First-principles data

An In atom (bonded to 6 O; 3.84 Å from the defect) at interstitial H (charge -1; as H on metal; nearest metals Zn at 1.6 Å, Zn at 1.7 Å, In at 2.6 Å, In at 2.7 Å and In at 3.5 Å) in amorphous In-Ga-Zn oxide (In:Ga:Zn = 3:1:1) was studied in r2SCAN (remark: not checked against measurements; a learned potential made the glass; usually not the lowest form at this charge; includes a lasting rearrangement of the glass; without the cell's charged background, about 0.2 eV higher per unit of positive charge; with the core hole its sign may differ), where its In 1s binding energy shift without final-state effects, relative to the In average in the defect-free film equals -0.19 eV and its initial-state ΔBE(In 1s) vs. the same atom without the defect equals -0.10 eV.

An O vacancy holding two H (charge +1; as one H on metal and a hydroxyl; the missing O was bonded to 3 Ga; nearest metals Ga at 2.0 Å, Ga at 2.2 Å, Ga at 2.6 Å, Ga at 2.7 Å and Ga at 2.9 Å) in amorphous Ga2O3 was studied in HSE06 on r2SCAN geometries (remark: not checked against measurements; a learned potential made the glass; this form is never the stable one in HSE06), where its standard deviation of the full EPR spectrum due to In, Ga and H hyperfine splittings equals 116.2 mT, its rms width of the whole ESR spectrum from In, Ga and H hyperfine coupling with the dominant nucleus omitted equals 9.2 mT and its normalized participation ratio of the spin density (~180-atom cell) equals 0.022.

An O atom (neighbours Zn at 2.04 Å (which has 4 O), In at 2.21 Å (5 O), In at 2.26 Å (5 O), In at 2.34 Å (6 O); 3.02 Å from the defect) at an O vacancy (charge +1; the missing O was bonded to 2 In and 3 Zn; nearest metals Zn at 1.9 Å, In at 2.2 Å, Zn at 2.4 Å, Zn at 2.6 Å and In at 2.6 Å) in amorphous indium-zinc oxide (1:1 In:Zn) was studied in r2SCAN (remark: not checked against measurements; a learned potential made the glass; it may ionize in a larger cell; this form is never the stable one in HSE06), where its ¹⁷O a_iso equals -47.5 MHz, its oxygen-17 principal hyperfine parameter A of smallest magnitude equals -39.1 MHz, its intermediate-magnitude principal value of the ¹⁷O hyperfine tensor equals -39.3 MHz and its principal ¹⁷O HFCC (largest in magnitude) equals -64.0 MHz.

Within harmonic transition-state theory on RPBE//rev-vdW-DF2, the reaction cyclo[C(CH2CH3)(SiI2)CHCHCHCH]* → (EtCp)* + SiI2* on Si-terminated CoSi2(111) is found to have a log10 of the forward rate coefficient in s⁻¹ at 200 °C of 6.8, a log10 of the forward rate coefficient in s⁻¹ at 300 °C of 7.9, a log10 of the forward rate coefficient in s⁻¹ at 400 °C of 8.6 and a log10(k_rev/s⁻¹) at 300 °C, per site at unit coverages of 2.4.

wurtzite Al0.75Sc0.25N co-doped with Be on 8.33% of cation sites and O on 8.33% of anion sites (fully relaxed, single Al32Sc12Be4N44O4 SQS) was studied in HSE06 (remark: this method missed its lab check), where its calculated bandgap (counting any defect levels) equals 4.8 eV.

A gain peak (mostly the twist of NH2 bonded to two Si; the lower in wavenumber of 2 such) in the infrared difference spectrum (after less before, reacting groups only, field normal to the surface, 20 cm-1 line width) of the step N-MoF5* + N2H4 → N-MoF4(NHNH2)* + HF (earlier: MoF6 binds at N-H and loses F as HF; one surface proton had also moved) on β-Si3N4(0001) with surface densities of 6.0 nm⁻² for NH2 and 6.0 nm⁻² for NH (1.5 nm² supercell) was studied in r2SCAN+rVV10 (remark: not checked against measurements; the product may have lower forms), where its per-cell gain in infrared absorption intensity, given as that of one equally tall line equals 120 km/mol.

Within rev-vdW-DF2//r2SCAN+rVV10, the reaction H(g) → H(surface) on Pt(111) + 22.5 H/nm² (adsorbed on the bare surface) (surface unit cell of 0.80 nm²) (remark: r2SCAN+rVV10 missed its lab check; a rebuilt layer, which a real surface needn't reach; r2SCAN+rVV10's magnetism here may be an artefact) is found to have a mean ΔE_rxn from zero up to this coverage of -2.71 eV.

Sn_3/α-cristobalite SiO2(101) with 4.9 single Si–OH groups per nm² (no chemical reaction with the support) was studied in r2SCAN+rVV10 (remark: this method missed its lab check; may include a change of the surface itself; the flat form isn't level), where its energy of the heaped or upright form less the flat-lying form equals 0.08 eV.

Within PBEsol on rescaled r2SCAN geometries, O in an interstitial position (O(i)) in wolfram (W) [Pm-3n] (in equilibrium with O2 at 1 bar, compound phases excluded) (remark: the same calculation in r2SCAN missed its lab check on heats of solution; beyond the dilute limit, so only a formal value) is found to have a log10 of the oxygen solubility (atoms per host atom) at 100 °C of 2.6 and a log10 of the oxygen solubility (atoms per host atom) at 400 °C of -0.8.

Within HSE06 (relaxed in HSE06) + transition-state theory with r2SCAN prefactors, missing oxygen atom in amorphous In-Ga-Zn oxide with In, Ga and Zn in the atomic ratio 2:1:1 (S8 (171-atom structural model)) (remark: a learned potential made the glass; not checked against measurements) is found to have an activation energy of diffusion for the defect in the +2 charge state, 100–400 °C of 1.58 eV and a log D_0 (base 10, D_0 in cm²/s) from the Arrhenius relation D = D_0 exp(-E_a/kT), q = +2, 100 to 400 °C of -2.1.

a 0°-aligned PtS2 bilayer with AbC-BcA stacking order (bottom-up stacking notation, uppercase anions) was studied in optB86b-vdW (remark: not checked against measurements), where its E_VBM − E_vac (top side) equals -6.099 eV and its conduction band minimum relative to the top vacuum level equals -4.905 eV.

the H-transfer step from adsorbed CH3C(CH)CH3 to the Cu(111) surface, CH3C(CH)CH3* → CH3C(CH)CH2* + H* was studied in rev-vdW-DF2 (remark: this method missed its lab check), where its barrier height from the adsorbed reactant to the transition state equals 1.09 eV.

One HF molecule in FSG (SiOF) with 7 at.% F (modeled as Si36F8O68) (lowest-energy interstitial site of one cell, centre 2.65 Å from the nearest pristine host atom, shortest contact with the host H···O 1.71 Å) was studied in rev-vdW-DF2 on r2SCAN+rVV10 geometries (remark: not checked against measurements; the glass is a bond-switching model), where its ΔE_sol (free gas → dissolved state, negative if exothermic) equals -0.42 eV.

An O atom (bonded to 2 In and 1 Ga; 3.64 Å from the defect) at interstitial H (charge +1; as a hydroxyl; nearest metals In at 2.6 Å, In at 2.6 Å, Zn at 2.8 Å, Ga at 3.0 Å and Ga at 3.0 Å) in low-density a-InGaZnO4 (ρ = 5.53 g/cm³) was studied in LAK on r2SCAN geometries (remark: such values missed their lab check; a learned potential made the glass), where its C_Q (e²qQ/h) of ¹⁷O equals 6.53 MHz.

Within rev-vdW-DF2, monolayer α-In2Se3 (tetrahedral side up) atop monolayer α-In2Se3 (tetrahedral side down) in the AbBcA BaCcB arrangement (sites labeled bottom to top, uppercase for anions, carriers induced equally by top and bottom gates, Fermi-Dirac occupations at 300 K, frozen geometry, potential in the vacuum above minus that below, each extrapolated to midway between the highest and lowest atoms) (remark: the same calculation in r2SCAN+rVV10 missed its lab check) is found to have a Δφ (3×10¹³ electrons/cm²) of 21.0 mV.

B on the Y site (B(Y)) in cubic yttrium sesquioxide (lattice site of multiplicity 8 and Wyckoff letter a, bonded to 6 O, bond lengths averaging 2.28 Å) was studied in r2SCAN, where its number of unpaired electrons in the +4 charge state equals 0.0, its number of unpaired electrons in the +1 charge state equals 1 and its number of unpaired electrons in the 0 charge state equals 0.0.

F_i defect in amorphous Ga-Zn oxide, cation ratio Ga:Zn = 1:5 (site of a threefold-coordinated fluoride anion at charge -1, F bound to Ga at 1.99 Å and Zn at 2.13 and 2.19 Å, E_F at the bottom of the conduction band, with respect to ½F2) was studied in HSE06 (remark: a learned potential made the glass; not checked against measurements; one site in one model), where its formation energy of the defect in the -1 charge state equals -3.19 eV.

the aqueous equilibrium C10H13N2O8³⁻ ⇌ C10H12N2O8⁴⁻ + H⁺ (ligand, in any protonation state: ethylenediaminetetraacetate) was studied in ωB97M-V/SMD//B3LYP-D4 with no outer waters and a literature proton hydration energy (remark: this method missed its lab check; the method's mean absolute error on like measurements is 3.0 log units), where its acid dissociation exponent at 25 °C equals 15.1 and its standard reaction Gibbs energy at 25 °C equals 86.4 kJ/mol.

the gas-phase ion-pair formation e⁻ + ScCl2I → ScCl2⁺ + I⁻ + e⁻ was studied in PBE0-D3(BJ)//ωB97X-D3(BJ) (remark: not checked against measurements), where its thermodynamic threshold energy at 0 K equals 7.81 eV.

Within ωB97M-V/SMD//B3LYP-D4, the first transition state in the aqueous oxidation of the Si-Si bond of SiF3-Si(SiH3)3 (a cluster model of silicon) by H2O2 (3 further explicit waters, etchant at 1 mol/L, multistep oxidation; at this point: Si-O forms and H transfer) is found to have a WBI of the Si–Si bond to the leaving group of 0.86, a charge of the central Si in Knizia's intrinsic atomic orbital scheme of 1.68 e, a net atomic charge of the leaving Si from IAO population analysis of -0.28 e and a Wiberg bond order of the Si–O bond being formed of 0.41.

SiH2Cl2 adsorbed on dimerized Ge(100)-(2×1) surface saturated with one H atom per dimer atom (1.28 nm² surface unit cell) was studied in transition-state theory on HSE06-D3(BJ)//r2SCAN+rVV10 (remark: not checked against measurements), where its lg(k_des/s⁻¹), molecular desorption, T = 150 °C equals 11.7, its lg(k_des/s⁻¹), molecular desorption, T = 250 °C equals 12.5 and its lg(k_des/s⁻¹), molecular desorption, T = 350 °C equals 13.0.

C on the O site (C(O)) in alpha-aluminum(III) oxide [R-3c] (defect charge +4, off-center C resembling an interstitial next to a vacancy, scattering by free carriers excluded, 1e20 defects per cm³) was studied in PBEsol (partly with r2SCAN force constants) + T-matrix and Boltzmann transport (remark: the same calculation in r2SCAN missed its lab check on dopants that give free carriers), where its mean inverse phonon lifetime at 2 THz from the defect mass difference alone equals 0.0017 ns⁻¹, its mean inverse phonon lifetime at 3 THz from the defect mass difference alone equals 0.0083 ns⁻¹, its mean inverse phonon lifetime at 4 THz from the defect mass difference alone equals 0.026 ns⁻¹, its mean inverse phonon lifetime at 6 THz from the defect mass difference alone equals 0.14 ns⁻¹, its mean inverse phonon lifetime at 8 THz from the defect mass difference alone equals 0.30 ns⁻¹ and its mean inverse phonon lifetime at 12 THz from the defect mass difference alone equals 6.7 ns⁻¹.

gaseous Mn(CO)5 (name: pentacarbonylmanganese) was studied in B2GP-PLYP-D3(BJ)//ωB97X-D3(BJ) (remark: not checked against measurements; the double hybrid and the other functionals disagree), where its EA_v equals 2.82 eV, its electron affinity E(optimized neutral) − E(optimized anion) equals 3.66 eV and its vertical photodetachment energy of the anion equals 4.28 eV.

Within r2SCAN+rVV10, an O vacancy at the 180° domain wall on (010) in polar orthorhombic (Pca2₁) HfO2 (tetragonal order retained and polar layers in registry across the DW, defect charge 0, site (0.25, 0.25, 0.25) of the nonpolar reference cell, O site coordination 4, 1 defect/53 Å² of DW) (remark: not checked against measurements) is found to have a trapping energy of the defect at the domain wall, positive if attractive of -0.002 eV and a magnitude of the defect energy difference between the two domains of 0.001 eV.